the reaction Co(CH2CHCH2)(CO)3(g) + 3/2 HCHO(g) → Co(s) + 3/2 C2H2(g) + 9/2 CO(g) + 5/2 H2(g) by ωB97M-V with measured sublimation enthalpies (remark: this method missed its lab check) => reaction enthalpy at 298 K 3.12 eV
deposition of MoSi2(s) from MoCl4(g) and 4 SiH2I2(g), releasing 2 SiCl2(g) and 8 HI(g) by CCSD(T) with measured sublimation enthalpies and rev-vdW-DF2's formation energy of the solid => reaction enthalpy at 298 K 2.47 eV
the reaction TiCl4(g) + 12 SiH2I2(g) → TiSi2(s) + 6 SiI4(g) + 4 SiH3Cl(g) + 6 H2(g) by ωB97M-V with measured sublimation enthalpies and rev-vdW-DF2's formation energy of the solid (remark: this method missed its lab check) => reaction enthalpy at 298 K -1.02 eV
reaction 5/3 AlH3(N(CH3)3)(g) + WCl5(g) → W(s) + 5/3 AlCl3(g) + 5/3 N(CH3)3(g) + 5/2 H2(g) by CCSD(T) with measured sublimation enthalpies => reaction enthalpy at 298 K -5.17 eV
reaction 1/2 [CoCl2]2(g) + 5/4 Si2H6(g) → CoSi2(s) + 1/2 SiCl4(g) + 15/4 H2(g) by ωB97M-V with measured sublimation enthalpies and rev-vdW-DF2's formation energy of the solid (remark: this method missed its lab check) => reaction enthalpy at 298 K -3.82 eV
reaction 1/2 [RuCl2(CO)3]2(g) + H2O(g) → Ru(s) + CO2(g) + 2 CO(g) + 2 HCl(g) by ωB97M-V with measured sublimation enthalpies (remark: this method missed its lab check) => reaction enthalpy at 298 K 1.34 eV
reaction Ti(N(CH3)2)4(g) + 9/4 [AlH(CH3)2]2(g) → Al3Ti(s) + 3/2 Al(CH3)3(g) + 4 CH3NCH2(g) + 2 H2(g) + 9/2 CH4(g) by ωB97M(2) with measured sublimation enthalpies and rev-vdW-DF2's formation energy of the solid (remark: the same calculation in ωB97M-V missed its lab check) => reaction enthalpy at 298 K 3.04 eV
the reaction 2 Ru(Me-amd)2(CO)2(g) + 3/2 Si2H6(g) → Ru2Si3(s) + 4 CH3NCCH2(g) + 4 HCN(g) + 4 CO(g) + 21/2 H2(g), Me-amd: N,N'-dimethylacetamidinate by CCSD(T) with measured sublimation enthalpies and rev-vdW-DF2's formation energy of the solid => reaction enthalpy at 298 K 10.05 eV
reaction PtF6(g) + 3/2 (CH3)2NNH2(g) → Pt(s) + CH3NCH2(g) + HCN(g) + 1/2 N2(g) + 6 HF(g) by ωB97M(2) with measured sublimation enthalpies (remark: the same calculation in ωB97M-V missed its lab check) => reaction enthalpy at 298 K -9.69 eV
reaction 31 Ni(CH2CHCH2)2(g) + 6 Si2Cl6(g) + 18 H2(g) → Ni31Si12(s) + 31 CH3CHCH2(g) + 31 CH2CCH2(g) + 36 HCl(g) by ωB97M(2) with measured sublimation enthalpies and rev-vdW-DF2's formation energy of the solid (remark: the same calculation in ωB97M-V missed its lab check) => reaction enthalpy at 298 K 45.33 eV
reaction 8 AlH3(N(CH3)3)(g) + 1/2 [RuCl4]2(g) → RuAl6(s) + 2 AlHCl2(g) + 8 N(CH3)3(g) + 11 H2(g) by ωB97M(2) with measured sublimation enthalpies and rev-vdW-DF2's formation energy of the solid (remark: the same calculation in ωB97M-V missed its lab check) => reaction enthalpy at 298 K -6.48 eV
reaction Ta(N(CH3)2)5(g) + 31/9 [Al(CH3)2Cl]2(g) + 2 H2(g) → Al3Ta(s) + 4/9 Al(CH3)3(g) + 31/9 Al(CH3)Cl2(g) + 5 CH3NCH2(g) + 9 CH4(g) by ωB97M(2) with measured sublimation enthalpies and rev-vdW-DF2's formation energy of the solid (remark: the same calculation in ωB97M-V missed its lab check) => reaction enthalpy at 298 K 5.41 eV